compound & space group & case & functional & calculated bandgap [eV] \\
\hline
trigonal Zr$_2$PdMn$_3$Al$_2$ & P3m1 & magnetic ordering: ferromagnetic & HSE06 & 0.00 \\